Relaxed structures from a DFT study of Sc on Si's site at the Si core of the 90° Shockley partial in SiC (F-43m)

They can include metastable forms and reference structures, such as a clean host or a free molecule. Learned potentials proposed many of the starting structures, and made any amorphous part.

The defect in the dipole's cell (C288ScSi287, net moment 1 μB), relaxed in r2SCAN:
576
Lattice="15.0888 -15.1411 0.0158 16.9147 15.1411 -0.0209 0 0 12.3218" pbc="T T T"
C 8.442 -7.88 0.014
C 13.824 -7.884 0.006
Si 15.61 -7.258 0.005
C 15.645 -5.365 0.006
C 20.927 -5.38 0.008
Si 22.699 -4.785 0.024
Si 6.601 -4.701 0.014
Si 12.091 -4.718 0.003
Si 17.433 -4.737 0.003
C 22.752 -2.899 0.024
C 27.845 -2.915 0.005
C 6.53 -2.817 0.013
C 12.194 -2.827 0.003
C 17.538 -2.846 0.001
Si 2.877 -2.189 0.002
Si 14.034 -2.198 0.003
C 2.633 -0.304 0.006
C 14.295 -0.314 0.003
Si 6.045 0.36 0.02
Si 10.874 0.517 0.04
C 16.278 2.211 -0.002
C 27.269 2.159 0.002
C 11.075 2.363 -0.006
Si 18.08 2.842 -0.006
Si 12.829 2.902 0.001
C 18.154 4.733 0
C 23.549 4.683 0.027
C 12.871 4.768 0.006
Si 25.352 5.331 0.002
Si 9.344 5.4 -0.003
Si 14.633 5.381 0.003
Si 19.95 5.354 0.004
C 9.341 7.251 0.002
C 14.638 7.257 0.006
C 19.966 7.252 0.001
Si 11.105 7.858 0.022
Si 16.402 7.89 -0.001
Si 21.755 7.887 0.006
C 11.082 9.719 0.048
C 16.364 9.776 -0.006
C 21.731 9.787 -0.006
Si 12.828 10.358 0.005
Si 18.128 10.411 -0.01
Si 23.545 2.756 0.064
Si 24.522 -2.322 0.169
C 25.055 -0.498 0.604
C 26.589 -0.491 1.313
Si 8.769 0.516 1.289
C 13.055 -12.935 1.541
Si 14.82 -12.297 1.543
C 14.741 -10.407 1.546
C 20.032 -10.364 1.533
Si 16.511 -9.776 1.543
C 11.131 -7.886 1.547
C 16.493 -7.887 1.545
C 21.775 -7.875 1.544
Si 12.931 -7.255 1.548
Si 18.263 -7.254 1.544
C 12.966 -5.353 1.549
C 18.292 -5.371 1.544
C 7.55 -5.305 1.548
Si 20.066 -4.754 1.547
Si 9.366 -4.67 1.518
Si 14.773 -4.731 1.547
C 20.149 -2.869 1.54
C 3.824 -2.813 1.55
C 14.877 -2.838 1.548
C 9.41 -2.743 1.47
Si 11.328 -2.152 1.522
Si 16.696 -2.206 1.54
C 22.17 -0.381 1.489
C 11.705 -0.289 1.549
C 16.933 -0.319 1.527
Si 13.474 0.332 1.541
Si 18.759 0.31 1.499
Si 30.176 0.312 1.503
C 3.263 2.228 1.53
C 13.645 2.22 1.541
C 18.959 2.198 1.528
C 8.449 2.333 1.5
Si 26.271 2.727 1.549
Si 15.424 2.849 1.54
Si 20.794 2.804 1.533
Si 4.983 2.907 1.515
Si 10.207 2.949 1.534
C 15.495 4.736 1.543
C 20.846 4.708 1.542
C 26.245 4.667 1.537
C 10.221 4.798 1.544
Si 6.693 5.411 1.519
Si 11.991 5.384 1.546
Si 17.275 5.368 1.54
C 17.291 7.259 1.54
C 22.667 7.25 1.548
Si 13.749 7.875 1.547
Si 19.071 7.891 1.539
C 13.714 9.751 1.548
C 19.04 9.787 1.533
Si 15.463 10.397 1.534
Si 20.82 10.432 1.532
C 15.37 12.282 1.52
Si 17.109 12.932 1.517
C 16.89 14.822 1.504
Si 11.133 -9.804 1.55
Si 23.545 -7.288 1.555
Si 7.545 -7.235 1.559
C 23.542 -5.441 1.561
Si 25.291 -4.835 1.626
Si 21.923 -2.272 1.554
Si 26.964 -2.327 1.553
Si 5.606 -2.138 1.567
C 5.332 -0.253 1.615
Si 3.481 0.342 1.552
Si 22.654 5.327 1.566
C 11.99 7.246 1.558
C 25.262 -2.992 1.714
C 24.384 2.108 1.655
Si 23.919 0.233 1.868
Si 8.594 -2.114 3.041
C 9.101 -0.285 2.951
C 29.276 -0.335 3.003
Si 21.339 0.268 3.018
Si 27.402 0.265 2.959
Si 7.572 2.963 3.039
C 15.715 -12.927 3.084
Si 17.465 -12.288 3.087
C 12.052 -10.421 3.087
C 17.396 -10.403 3.085
Si 13.837 -9.784 3.086
Si 19.15 -9.761 3.083
C 8.443 -7.888 3.095
C 13.824 -7.887 3.086
C 19.132 -7.888 3.085
Si 15.61 -7.259 3.085
Si 20.894 -7.271 3.085
Si 10.237 -7.234 3.086
C 15.646 -5.367 3.085
C 20.903 -5.414 3.087
C 10.257 -5.306 3.078
Si 22.668 -4.844 3.094
Si 12.079 -4.703 3.087
Si 17.432 -4.738 3.084
Si 6.651 -4.642 3.091
C 22.675 -3.018 3.09
C 27.847 -2.902 3.1
C 12.158 -2.8 3.094
C 17.534 -2.849 3.081
C 6.646 -2.673 3.088
Si 2.862 -2.196 3.081
Si 14.018 -2.192 3.088
Si 19.325 -2.225 3.078
C 2.612 -0.308 3.071
C 14.272 -0.306 3.102
C 19.544 -0.336 3.057
Si 0.817 0.322 3.06
Si 16.092 0.323 3.08
Si 10.867 0.351 3.092
C 11.018 2.238 3.068
C 16.281 2.211 3.078
C 21.657 2.156 3.095
C 27.245 2.164 3.062
C 5.823 2.36 3.069
Si 18.085 2.84 3.073
Si 29.036 2.819 3.057
Si 12.791 2.857 3.079
C 12.847 4.736 3.085
C 18.158 4.734 3.078
C 23.546 4.68 3.127
C 7.58 4.812 3.054
Si 25.353 5.326 3.085
Si 9.343 5.404 3.079
Si 14.619 5.364 3.083
Si 19.956 5.357 3.081
C 14.629 7.244 3.085
C 9.339 7.256 3.086
C 19.976 7.263 3.078
Si 11.107 7.85 3.103
Si 16.396 7.883 3.08
Si 21.77 7.904 3.083
C 11.09 9.701 3.129
C 16.358 9.769 3.075
C 21.761 9.828 3.073
Si 12.826 10.36 3.093
Si 18.122 10.407 3.071
C 18.022 12.294 3.059
Si 14.463 12.918 3.052
Si 6.009 0.51 3.197
Si 23.533 2.757 3.184
Si 24.356 -2.346 3.267
C 23.843 -0.512 3.731
Si 8.095 0.519 4.275
C 22.304 -0.502 4.404
C 26.733 -0.379 4.545
C 13.038 -12.938 4.619
Si 14.811 -12.302 4.624
C 14.736 -10.411 4.627
C 20.029 -10.363 4.632
Si 11.151 -9.781 4.629
Si 16.507 -9.778 4.627
C 11.14 -7.872 4.626
C 16.49 -7.89 4.626
C 21.777 -7.877 4.627
Si 18.26 -7.258 4.626
Si 23.546 -7.281 4.641
Si 7.543 -7.236 4.635
Si 12.936 -7.249 4.626
C 18.287 -5.378 4.625
C 23.544 -5.427 4.646
C 7.549 -5.308 4.63
C 12.97 -5.35 4.623
Si 20.06 -4.768 4.626
Si 9.361 -4.667 4.629
Si 14.775 -4.731 4.624
C 20.135 -2.893 4.621
C 3.802 -2.833 4.618
C 14.88 -2.84 4.623
C 9.399 -2.739 4.635
Si 21.906 -2.328 4.611
Si 26.959 -2.271 4.63
Si 16.695 -2.207 4.62
Si 5.568 -2.145 4.612
C 5.153 -0.285 4.625
C 16.927 -0.32 4.618
Si 3.407 0.331 4.629
Si 13.43 0.341 4.649
Si 18.736 0.314 4.601
Si 30.149 0.308 4.563
C 3.253 2.227 4.615
C 13.634 2.221 4.624
C 18.946 2.203 4.616
C 8.439 2.325 4.564
Si 15.421 2.846 4.618
Si 20.774 2.818 4.62
Si 26.341 2.807 4.635
Si 4.975 2.91 4.62
Si 10.193 2.905 4.605
C 15.492 4.734 4.622
C 20.839 4.718 4.626
C 26.28 4.712 4.621
C 10.216 4.769 4.614
Si 22.647 5.339 4.647
Si 6.695 5.405 4.604
Si 11.983 5.372 4.628
Si 17.274 5.364 4.619
C 11.986 7.236 4.639
C 17.288 7.254 4.619
C 22.664 7.256 4.628
Si 13.747 7.868 4.627
Si 19.068 7.885 4.618
C 13.714 9.741 4.627
C 19.034 9.778 4.611
Si 15.46 10.396 4.614
Si 20.811 10.421 4.611
C 15.365 12.284 4.598
Si 17.104 12.931 4.596
C 16.876 14.823 4.571
Si 25.3 -4.825 4.684
C 25.277 -2.973 4.739
Si 11.291 -2.155 4.654
C 11.572 -0.269 4.698
C 24.558 2.142 4.739
Si 24.989 0.259 4.952
C 7.806 -0.282 5.976
Si 21.513 0.259 6.046
C 6.521 -2.818 6.149
Si 8.307 -2.136 6.102
C 19.632 -0.339 6.1
C 29.36 -0.339 6.122
Si 6.008 0.345 6.129
Si 27.568 0.264 6.079
C 5.874 2.247 6.133
C 21.69 2.157 6.136
Si 7.578 2.937 6.11
C 7.578 4.792 6.136
C 18.021 12.293 6.139
Si 14.469 12.908 6.14
C 15.711 -12.928 6.166
Si 17.466 -12.291 6.173
C 12.055 -10.414 6.171
C 17.397 -10.402 6.168
Si 13.84 -9.781 6.169
Si 19.151 -9.75 6.17
C 8.442 -7.88 6.178
C 13.824 -7.884 6.167
C 19.138 -7.873 6.167
Si 15.61 -7.258 6.167
Si 20.906 -7.256 6.168
Si 10.24 -7.239 6.168
C 15.645 -5.365 6.166
C 20.927 -5.382 6.17
C 10.268 -5.322 6.16
Si 22.699 -4.785 6.184
Si 6.597 -4.701 6.163
Si 12.089 -4.715 6.165
Si 17.433 -4.737 6.165
C 22.752 -2.9 6.184
C 27.844 -2.916 6.166
C 12.188 -2.821 6.166
C 17.538 -2.847 6.16
Si 2.861 -2.194 6.164
Si 14.03 -2.199 6.165
Si 19.336 -2.222 6.152
C 2.587 -0.311 6.168
C 14.281 -0.314 6.168
Si 0.801 0.318 6.151
Si 16.088 0.322 6.154
C 16.274 2.21 6.16
C 27.269 2.159 6.164
C 11.066 2.343 6.162
Si 18.078 2.841 6.155
Si 23.545 2.756 6.224
Si 29.046 2.829 6.152
Si 12.821 2.898 6.164
C 18.152 4.731 6.161
C 23.549 4.683 6.188
C 12.865 4.763 6.168
Si 25.352 5.331 6.165
Si 9.342 5.39 6.152
Si 14.628 5.377 6.164
Si 19.949 5.353 6.164
C 9.339 7.244 6.16
C 19.965 7.25 6.161
C 14.634 7.253 6.167
Si 11.103 7.853 6.181
Si 16.399 7.886 6.16
Si 21.754 7.885 6.164
C 11.08 9.716 6.208
C 16.359 9.772 6.154
C 21.728 9.784 6.153
Si 12.826 10.356 6.165
Si 18.123 10.406 6.15
Si 24.522 -2.322 6.33
Si 10.905 0.5 6.301
C 25.056 -0.499 6.765
Si 8.795 0.531 7.33
C 26.59 -0.492 7.475
C 9.399 -2.706 7.634
C 22.17 -0.381 7.649
C 5.228 -0.331 7.608
C 8.45 2.335 7.639
C 13.055 -12.936 7.705
Si 14.82 -12.299 7.708
C 14.741 -10.408 7.708
C 20.036 -10.382 7.693
Si 11.133 -9.804 7.712
Si 16.511 -9.777 7.709
C 11.13 -7.884 7.709
C 16.493 -7.888 7.707
C 21.778 -7.886 7.705
Si 12.932 -7.256 7.708
Si 18.264 -7.256 7.708
Si 23.545 -7.291 7.713
Si 7.544 -7.229 7.719
C 12.967 -5.355 7.708
C 18.292 -5.372 7.706
C 23.541 -5.443 7.72
C 7.547 -5.29 7.707
Si 20.067 -4.755 7.708
Si 9.363 -4.652 7.679
Si 14.774 -4.733 7.707
C 20.149 -2.869 7.701
C 3.799 -2.841 7.709
C 14.881 -2.84 7.706
Si 21.923 -2.272 7.714
Si 26.965 -2.328 7.714
Si 5.561 -2.156 7.672
Si 11.331 -2.156 7.694
Si 16.699 -2.206 7.699
C 16.941 -0.32 7.682
Si 3.478 0.326 7.698
Si 13.491 0.329 7.727
Si 18.764 0.31 7.656
Si 30.176 0.311 7.669
C 3.273 2.218 7.689
C 13.641 2.219 7.706
C 18.961 2.199 7.688
Si 26.271 2.728 7.711
Si 15.424 2.849 7.703
Si 20.796 2.804 7.693
Si 5.012 2.87 7.697
Si 10.199 2.959 7.691
C 15.493 4.735 7.704
C 20.847 4.709 7.702
C 26.244 4.668 7.699
C 10.221 4.803 7.704
Si 22.655 5.329 7.727
Si 6.696 5.395 7.681
Si 11.99 5.385 7.707
Si 17.274 5.366 7.701
C 11.989 7.246 7.719
C 17.287 7.255 7.701
C 22.667 7.252 7.708
Si 13.748 7.875 7.708
Si 19.067 7.886 7.699
C 13.713 9.75 7.709
C 19.033 9.777 7.693
Si 15.461 10.395 7.696
Si 20.809 10.418 7.692
C 15.368 12.28 7.682
Si 17.107 12.93 7.68
C 16.888 14.82 7.675
Si 25.291 -4.836 7.786
C 11.724 -0.298 7.762
C 24.384 2.108 7.816
C 25.262 -2.993 7.875
Si 23.919 0.233 8.028
C 8.906 -0.223 9.148
Si 27.403 0.265 9.122
C 15.724 -12.93 9.246
Si 17.48 -12.298 9.247
C 12.052 -10.422 9.248
C 17.401 -10.409 9.247
Si 13.838 -9.785 9.247
Si 19.159 -9.774 9.244
C 13.825 -7.888 9.247
C 19.135 -7.895 9.246
Si 15.61 -7.26 9.246
Si 20.896 -7.277 9.245
Si 10.236 -7.229 9.246
C 15.646 -5.368 9.246
C 20.904 -5.418 9.248
C 10.256 -5.296 9.237
Si 12.084 -4.709 9.247
Si 17.432 -4.738 9.245
Si 6.643 -4.63 9.249
C 17.535 -2.849 9.241
C 6.627 -2.641 9.242
Si 2.865 -2.203 9.243
Si 14.03 -2.194 9.248
Si 19.326 -2.224 9.238
Si 8.57 -2.108 9.212
C 2.636 -0.316 9.238
C 19.546 -0.335 9.216
C 29.278 -0.335 9.168
Sc 6.445 0.242 9.24
Si 0.835 0.319 9.227
Si 16.114 0.322 9.239
Si 21.34 0.269 9.179
C 16.287 2.211 9.238
C 27.245 2.164 9.223
C 5.877 2.336 9.224
C 11.003 2.251 9.235
Si 18.088 2.841 9.233
Si 29.036 2.819 9.219
Si 7.581 2.95 9.201
Si 12.791 2.858 9.243
C 12.846 4.738 9.248
C 18.159 4.734 9.238
C 7.597 4.806 9.22
Si 25.353 5.329 9.246
Si 9.347 5.416 9.238
Si 14.62 5.364 9.244
Si 19.957 5.358 9.242
C 14.628 7.245 9.246
C 9.341 7.264 9.245
C 19.977 7.263 9.239
Si 16.396 7.882 9.241
Si 21.771 7.904 9.244
C 16.358 9.769 9.236
C 21.76 9.828 9.233
Si 18.122 10.404 9.232
C 18.023 12.292 9.221
Si 14.465 12.918 9.214
C 8.442 -7.881 9.256
Si 22.668 -4.845 9.254
C 22.675 -3.019 9.25
C 27.848 -2.901 9.262
C 12.17 -2.814 9.251
C 14.314 -0.311 9.258
Si 10.851 0.368 9.263
C 21.658 2.157 9.256
Si 23.534 2.758 9.345
C 23.546 4.682 9.288
Si 11.109 7.854 9.264
C 11.091 9.704 9.29
Si 12.827 10.361 9.255
Si 24.356 -2.347 9.427
C 23.843 -0.512 9.891
C 22.303 -0.502 10.565
C 26.733 -0.379 10.706
Si 30.157 0.309 10.726
C 16.891 14.823 10.737
C 13.042 -12.938 10.78
Si 14.816 -12.304 10.783
C 14.738 -10.411 10.787
C 20.038 -10.38 10.793
Si 11.151 -9.781 10.789
Si 16.51 -9.78 10.785
C 11.14 -7.872 10.784
C 16.49 -7.891 10.787
C 21.78 -7.879 10.787
Si 12.937 -7.251 10.786
Si 18.261 -7.26 10.784
Si 23.546 -7.279 10.802
Si 7.543 -7.23 10.795
C 12.972 -5.354 10.784
C 18.288 -5.378 10.785
C 23.544 -5.425 10.807
C 7.548 -5.293 10.79
Si 20.06 -4.768 10.785
Si 25.3 -4.823 10.845
Si 9.364 -4.66 10.791
Si 14.776 -4.732 10.785
C 20.135 -2.893 10.782
C 3.802 -2.842 10.779
C 14.885 -2.842 10.785
C 9.402 -2.717 10.798
Si 21.906 -2.328 10.772
Si 26.959 -2.27 10.791
Si 11.319 -2.16 10.806
Si 16.699 -2.205 10.782
Si 5.561 -2.149 10.816
C 11.648 -0.292 10.814
C 16.938 -0.319 10.781
Si 3.484 0.328 10.776
Si 13.466 0.331 10.793
Si 18.742 0.314 10.764
C 3.277 2.22 10.772
C 13.639 2.219 10.781
C 18.949 2.204 10.777
C 8.447 2.364 10.766
Si 15.426 2.847 10.777
Si 20.776 2.819 10.781
Si 26.341 2.807 10.796
Si 5.015 2.872 10.754
Si 10.209 2.956 10.777
C 15.494 4.735 10.782
C 20.84 4.72 10.787
C 26.28 4.713 10.781
C 10.224 4.802 10.775
Si 22.648 5.341 10.809
Si 6.698 5.4 10.763
Si 11.993 5.386 10.791
Si 17.276 5.365 10.78
C 11.991 7.246 10.801
C 17.289 7.254 10.78
C 22.665 7.26 10.79
Si 13.751 7.873 10.788
Si 19.069 7.885 10.779
C 13.717 9.745 10.788
C 19.035 9.777 10.772
Si 15.463 10.399 10.775
Si 20.812 10.418 10.772
C 15.369 12.287 10.76
Si 17.111 12.932 10.758
C 25.277 -2.972 10.9
C 5.217 -0.326 10.889
Si 8.753 0.556 10.901
C 24.558 2.143 10.9
Si 24.988 0.26 11.113
Si 21.512 0.26 12.209
Si 27.568 0.264 12.239
C 15.718 -12.928 12.324
Si 17.473 -12.293 12.32
C 12.056 -10.414 12.33
C 17.4 -10.402 12.325
Si 13.84 -9.78 12.329
Si 19.154 -9.751 12.318
C 19.139 -7.873 12.325
Si 20.906 -7.254 12.326
Si 10.241 -7.241 12.326
C 10.271 -5.326 12.316
Si 8.319 -2.156 12.298
Si 19.336 -2.222 12.314
C 7.805 -0.299 12.253
C 19.632 -0.339 12.264
C 29.361 -0.339 12.281
Si 0.824 0.321 12.311
Si 16.094 0.323 12.314
C 21.69 2.158 12.298
C 5.881 2.255 12.317
Si 29.047 2.83 12.311
Si 7.577 2.956 12.302
C 7.58 4.804 12.307
C 18.032 12.3 12.303
Si 14.471 12.909 12.301
